Within optB88-vdW, MoReS3Se (space group P3m1) (-3% biaxial strain in the (0001) plane) is found to have a computed band gap of 0.0 eV.

Within PBE+U, KMnSe$_{2}$O$_{8}$ (space group P-1, no. 2) is found to have a largest single-site spin moment (m$_{max}$) of 3.890 μ_B.

NbWAl$_{10}$ (space group P312, no. 149) ((0001) biaxial strain, ε = +0.75%) was studied in DFT (PBE), where its atomic volume equals 16 A^3/atom.

Ni$_{5}$Zn$_{2}$Al$_{3}$ (space group P4/mmm, no. 123) ((100) biaxial strain, ε = -1%) was studied in DFT (LDA), where its DOS within ~0.2 eV of E$_{F}$ equals 0.483 states/eV per atom.